Task: estimate the r²SCAN + one-dimensional multiphonon theory with HSE06 coupling result for interstitial Mo in monoclinic HfO2 (space group P21/c) (net spin 1 μB at charge +3 and 2 μB at charge +2, in a metastable form at charge +3) (remark: the host also self-traps holes; the repulsion is overstated; such values missed their lab check badly, and real capture can be far faster).
Answer: hole capture cross section by direct multiphonon emission at 300 K for the defect in charge state +2 1.8e-24 cm²